When an H atom (neighbours In at 1.97 Å (which has 5 O), In at 2.25 Å (5 O); nearest O at 2.64 and 2.79 Å) at an O vacancy holding one H (charge +1; as H on metal; the missing O was bonded to 3 In and 1 Ga; nearest metals In at 2.1 Å, In at 2.2 Å, Ga at 2.3 Å, In at 2.3 Å and Ga at 3.3 Å) in amorphous InGaZnO4 (a-InGaZnO4) is calculated with r2SCAN (remark: such values missed their lab check, which had only other elements; a learned potential made the glass), the ²H NMR quadrupolar coupling parameter C_Q is 0.026 MHz and the asymmetry η_Q of the quadrupole coupling tensor is 0.48.